First-principles data

Cd$_3$Y$_6$Al$_2$In (Immm) by HSE => atomic volume 25.3 Å³/atom
SrNiRuSiGe (C222$_1$) by r²SCAN => atomic volume 18.0 Å³/atom